First-principles data

crystal	space group	theory	formation energy per atom [eV per atom]
TaNiAu	C2/m	r²SCAN	-0.2
ZrTa(PO4)3	R3c	r²SCAN	-2.8
1T-PdSe2	-	r2SCAN+rVV10	-0.3
K2EuSiSe5	P21/c	r2SCAN+rVV10	-1.3
C18H42O2OsP2	P-1	r2SCAN+rVV10	-0.2
NbNi4Pt	F-43m	r²SCAN	-0.4
PdAg5	Immm	r²SCAN	0.0
C5H13ClN2O2	P21	r2SCAN+rVV10	-0.5
K5GaI6	C2/m	r2SCAN+rVV10	-1.4
LaPtGe	P-6m2	r²SCAN	-1.2
SrMgIn2Ga	I-4m2	r²SCAN	-0.4
MnNi4Pt5	Pmmm	r²SCAN	-0.2
Hf3Ru	Immm	r²SCAN	-0.4
MnIrSb6	C2/m	r2SCAN+rVV10	-0.2
C15 ScFe2	-	r²SCAN	-0.2
Sc2SbSe	Pmma	r²SCAN	-1.4